[HISS] O vacancy with added S near the interface of SiO2 on the polar faces of 4H-SiC, depth 0.7 Å in a-SiO2 from interface 2, on C-face 4H-SiC (000-1) (remark: one site in one model; not checked against measurements): passivation reaction energy (negative if exothermic) exchanging atoms with orthorhombic S8 (Fermi level at mid-gap of 4H-SiC) = -0.79 eV, passivation reaction energy (negative if exothermic) from H2S, releasing H2 (Fermi level at mid-gap of 4H-SiC) = -0.30 eV